## Pd2Mo [No. 139]
vdW-DF3-opt1 results
average DOS within approximately ±0.4 eV of the Fermi level: 0.751 states/eV per atom

## Pt3MnO6 [No. 65], neutral O monovacancy (V(O)) (4-fold site), 30-atom host supercell
r2SCAN results
remark: not the ground state
average outward relaxation of the first-neighbor shell around the defect: -0.056 Å
max. displacement of host atoms: 0.290 Å